Computed values

Calculations on TaNbWRu(1 1 0) surface [F-43m] (6.7 Å thick) with DFT (r2SCAN) yield an average nearest-neighbor distance ⟨d_NN⟩ of 2.695 Å, a slab thickness d between the centres of the outermost atoms of 4.452 Å and a minimum interatomic distance of 2.649 Å.
Calculations on a sheet of TiP2O6F2 [P-3m1] (1L) with HSE06+D3 yield an electron affinity χ of 4.92 eV.
With r²SCAN-L, we obtain for Ta3MnRu2 [P4/mmm] a DOS near E_F (about ±0.2 eV) of 0.833 states/eV per atom.
With DFT (r2SCAN), we obtain for AuCu2InSn4(10-10) surface [P-3m1] (11.3 Å thick) an E_vac − E_F of 4.20 eV.